Calculated properties

formula, symmetry, system, functional, remark, result
InGaZnO4, "P2/m, no. 10", "N–N defect pair (NO–NO), Ga and Zn ordered in rows, charge +1, spin 1/2, on the O site with 2 Ga and 2 Zn at a mean 1.99 Å and the O site with 2 Ga and 2 Zn at a mean 1.99 Å, about C2h symmetry, nucleus: N with 1 N at 1.39 Å, 1 Ga at 1.85 Å and 2 Zn at 2.27 to 2.29 Å, part of the defect and with the most spin, mean of 2 alike", hybrid DFT (HSE06), "the sign means little, as η is near 1", ¹⁴N quadrupole coupling constant e²qQ/h -3.32 MHz; asymmetry of the EFG tensor 0.97
(001)-oriented tetragonal SrTiO3 with a clean SrO-terminated surface, -, "etch step PF3(g) → F (on 3 Sr and 1 Ti) + PF2 (on 1 O and 2 Sr), with the surface's Ti-O, Sr-O and Sr-O parted (PF3 breaking its P-F bond), 1.21 nm² cell", r2SCAN+rVV10, not checked against measurements; the path starts from an adduct; the saddle covers only a later part of the step; the saddle covers only part of the step; the saddle may be that of another motion, energy barrier for the back reaction 0.34 eV